Simulation summary

WC predicts that SrCa$_{2}$Cr$_{3}$Ni$_{3}$P$_{6}$ (F222, orthorhombic) has a density of states within about 0.4 eV of the Fermi level of 0.642 states/eV per atom.